Calculated properties

C20H16 (P-1), at 4.5 GPa / r²SCAN+D3(BJ) (remark: doubtful) / direction-averaged hole mass mh (harmonic mean) 2.109 m_0
LaCdPS (R-3m) / DFT-r2SCAN / direction-averaged hole mass mh (harmonic mean) 1.698 m_0
CaSiF6 (calcium hexafluorosilicate) (R-3, no. 148) / DFT (LDA) (remark: doubtful) / direction-averaged hole mass mh (harmonic mean) 9.033 m_0
Lu2S3 (lutetium sulfide) (Pnma, no. 62), -2% axial strain in the [001] direction / DFT-PBEsol / direction-averaged hole mass mh (harmonic mean) 0.550 m_0 / energy difference ΔE with respect to the unstrained lattice 2.327 meV per atom / uniaxial tensile stress (negative in compression) -1.812 GPa